Calculated properties

gaseous WPhCl5, name: pentachloro(phenyl)tungsten; ωB97M-V without VV10//ωB97X-D3(BJ); permanent dipole moment: 2.67 D
gaseous CdBr, name: cadmium monobromide; ωB97M-V without VV10//ωB97X-D3(BJ); permanent dipole moment: 3.35 D
neutral Ge atom interacting with a neutral Rb atom in vacuum, lowest electronic state found, positive when Rb carries the partial positive charge; scalar-relativistic r2SCAN; net electric dipole at a pair distance of 2.2 Å: 4.66 D; net electric dipole at a pair distance of 2.4 Å: 6.42 D; net electric dipole at a pair distance of 2.6 Å: 7.62 D
gaseous RuH(CH2CHCHCH2)(SiH3)(CO)2; ωB97X-D3(BJ); total dipole moment: 2.35 D
neutral N atom interacting with a neutral Fe atom in vacuum, lowest electronic state found, positive when Fe carries the partial positive charge; scalar-relativistic r2SCAN; net electric dipole at a pair distance of 0.9 Å: -2.21 D; net electric dipole at a pair distance of 1 Å: -1.36 D; net electric dipole at a pair distance of 1.1 Å: -0.44 D; net electric dipole at a pair distance of 1.2 Å: 0.47 D; net electric dipole at a pair distance of 1.3 Å: 1.65 D; net electric dipole at a pair distance of 1.4 Å: 2.38 D
neutral P atom interacting with a neutral Zn atom in vacuum, lowest electronic state found, positive when Zn carries the partial positive charge; scalar-relativistic r2SCAN; net electric dipole at a pair distance of 0.2 Å: 0.23 D; net electric dipole at a pair distance of 0.25 Å: -0.01 D; net electric dipole at a pair distance of 0.3 Å: -3.30 D; net electric dipole at a pair distance of 0.35 Å: -2.21 D; net electric dipole at a pair distance of 0.4 Å: -2.18 D; net electric dipole at a pair distance of 0.45 Å: -0.71 D
gaseous CoCl, name: cobalt monochloride; ωB97M-V without VV10//ωB97X-D3(BJ); permanent dipole moment: 5.11 D
gaseous Rh(SiH2Cl)(C2H4)CpCl; ωB97X-D3(BJ); total dipole moment: 5.09 D
gaseous MoH(cyclo[CH2CHCHCHCHCHCH])(OSi(OH)(OSiH3)2)(CO)2; ωB97X-D3(BJ); total dipole moment: 4.90 D
an isolated pair of neutral As and Rh atoms, lowest electronic state found, positive if the Rh end is positive; scalar-relativistic r2SCAN; net electric dipole at a pair distance of 1.3 Å: -1.64 D; net electric dipole at a pair distance of 1.4 Å: -1.10 D; net electric dipole at a pair distance of 1.5 Å: -0.67 D; net electric dipole at a pair distance of 1.6 Å: -0.33 D; net electric dipole at a pair distance of 1.8 Å: 0.15 D; net electric dipole at a pair distance of 2 Å: 0.55 D
neutral Na atom interacting with a neutral Cr atom in vacuum, lowest electronic state found, positive when Cr carries the partial positive charge; scalar-relativistic r2SCAN; net electric dipole at a pair distance of 1 Å: -1.69 D; net electric dipole at a pair distance of 1.1 Å: -1.54 D; net electric dipole at a pair distance of 1.2 Å: -3.37 D; net electric dipole at a pair distance of 1.3 Å: -3.58 D; net electric dipole at a pair distance of 1.4 Å: -2.95 D; net electric dipole at a pair distance of 1.5 Å: -2.41 D
gaseous BH3(OMe2); PBE0-D3(BJ); permanent dipole moment: 4.66 D; HOMO eigenvalue: -7.84 eV; calculated HOMO–LUMO gap: 7.47 eV; zero point energy: 297.0 kJ mol⁻¹; standard absolute molar entropy, 298 K: 309 J/(mol K); harmonic wavenumber of the strongest infrared band: 2546 cm⁻¹
an isolated pair of neutral Be and Mn atoms, lowest electronic state found, positive if the Mn end is positive; scalar-relativistic r2SCAN; net electric dipole at a pair distance of 0.1 Å: 1.59 D; net electric dipole at a pair distance of 0.125 Å: 2.41 D; net electric dipole at a pair distance of 0.15 Å: 2.41 D; net electric dipole at a pair distance of 0.2 Å: 2.31 D; net electric dipole at a pair distance of 0.25 Å: 2.23 D; net electric dipole at a pair distance of 0.3 Å: 2.21 D
gaseous ScCl2; PBE0-D3(BJ); permanent dipole moment: 3.52 D; HOMO eigenvalue: -5.46 eV; calculated HOMO–LUMO gap: 2.85 eV; zero point energy: 5.2 kJ mol⁻¹; standard absolute molar entropy, 298 K: 300 J/(mol K); harmonic wavenumber of the strongest infrared band: 462 cm⁻¹
gaseous GaI3, name: gallium triiodide; ωB97M-V without VV10//ωB97X-D3(BJ); permanent dipole moment: 0.01 D
gaseous GaEt3(NHMe2); PBE0-D3(BJ); permanent dipole moment: 4.14 D; HOMO eigenvalue: -6.19 eV; calculated HOMO–LUMO gap: 5.74 eV; zero point energy: 760.4 kJ mol⁻¹; standard absolute molar entropy, 298 K: 541 J/(mol K); harmonic wavenumber of the strongest infrared band: 3094 cm⁻¹